rock-salt SmS (Fm-3m), 4f electrons in the valence
functional: PBE
unit-cell edge length a: 5.812 Å
lab value: a = 5.972 Å (NaCl type, 298 K)